{"compound": "Sc3Zn4Si2 (10-10) surface", "space_group": "P-62m", "system": "film thickness 16.7 Å", "method": "r2SCAN+D3(BJ)-ATM", "D(E) averaged from about 0.2 eV below to about 0.2 eV above E_F [states/eV per atom]": 0.343}
{"compound": "NiAu2Zn (110) surface", "space_group": "P4mm", "system": "film thickness 4.0 Å", "method": "DFT (r2SCAN)", "remark": "doubtful", "D(E) averaged from about 0.2 eV below to about 0.2 eV above E_F [states/eV per atom]": 0.561}
{"compound": "EuNiSi2 (001) surface", "space_group": "Cmcm", "system": "film thickness 6.0 Å", "method": "DFT (r2SCAN)", "remark": "not the ground state", "D(E) averaged from about 0.2 eV below to about 0.2 eV above E_F [states/eV per atom]": 1.212, "DOS spin polarization near E_F [%]": 53.40, "largest local magnetic moment (spin contribution) [μB]": 6.847}
{"compound": "HfTiNbPd (110) surface", "space_group": "P4mm", "system": "film thickness 6.9 Å", "method": "DFT (r2SCAN)", "D(E) averaged from about 0.2 eV below to about 0.2 eV above E_F [states/eV per atom]": 1.296}
{"compound": "IrCo7Ni2", "space_group": "C2/m", "method": "DFT-LDA", "D(E) averaged from about 0.2 eV below to about 0.2 eV above E_F [states/eV per atom]": 1.307, "DOS spin polarization near E_F [%]": -44.01, "largest local magnetic moment (spin contribution) [μB]": 1.657}
{"compound": "CaCrO3", "system": "(001) film, about 8 Å thick", "method": "DFT (r2SCAN)", "remark": "not the ground state", "D(E) averaged from about 0.2 eV below to about 0.2 eV above E_F [states/eV per atom]": 0.358, "DOS spin polarization near E_F [%]": 100, "largest local magnetic moment (spin contribution) [μB]": 2.414}
{"compound": "NbWMo2", "space_group": "Immm", "method": "optB86b-vdW", "D(E) averaged from about 0.2 eV below to about 0.2 eV above E_F [states/eV per atom]": 0.459, "mean carrier speed at the Fermi energy [10⁵ m/s]": 7.540}
{"compound": "MgAu2Ga (10-10) surface", "space_group": "P63/mmc", "system": "film thickness 7.6 Å", "method": "DFT-LDA", "remark": "doubtful", "D(E) averaged from about 0.2 eV below to about 0.2 eV above E_F [states/eV per atom]": 0.342}